* P42/nmc-phase HfO2 whose cation sites are 18.8% Ho and whose O sites are 4.69% vacant, the vacancies compensating the dopant, stress-free, one quasi-random Hf26Ho6O61 cell: r2SCAN+rVV10 (remark: not checked against measurements; the tetragonal cell is distorted, and is tetragonal only on average; nearer to cubic than to tetragonal) Hill bulk modulus 211 GPa, Hill shear modulus 82 GPa
* HfO2 (polar orthorhombic Pca2₁) doped with Ho on 6.25% of the cation sublattice and charge-balanced by vacancies on 1.56% of O sites, stress-free, one quasi-random Hf30Ho2O63 cell: r²SCAN (remark: not checked against measurements) Hill bulk modulus 213 GPa, Hill shear modulus 108 GPa
* polar orthorhombic (Pca21) Hf0.5Zr0.5O2 with Sr on 3.12% of the cation sites and W on 3.12% of the cation sites, stress-free, one quasi-random Hf15Zr15SrWO64 cell: PBEsol (remark: not checked against measurements) Hill bulk modulus 197 GPa, Hill shear modulus 101 GPa
* monoclinic HfO2, space group P21/c, with Y on 6.25% and W on 3.12% of cation sites, stress-free, one quasi-random Hf29Y2WO64 cell: r2SCAN+rVV10 (remark: not checked against measurements) Hill bulk modulus 180 GPa, Hill shear modulus 99 GPa
* Si-substituted Pca2₁ Hf0.25Zr0.75O2, 6.25% of cation sites, stress-free, one quasi-random Zr23Hf7Si2O64 cell: PBEsol (remark: not checked against measurements; a more distorted form of the stress-free polar phase is lower; uncertain, as one strain is very soft) Hill bulk modulus 189 GPa, Hill shear modulus 81 GPa
* polar orthorhombic (Pca21) Hf0.75Zr0.25O2 with Ga on 12.5% of the cation sites and compensating vacancies on 3.12% of the O sites, stress-free, one quasi-random Hf21Zr7Ga4O62 cell: HSE06 (remark: not checked against measurements; the polar phase is strongly distorted) Hill bulk modulus 181 GPa, Hill shear modulus 83 GPa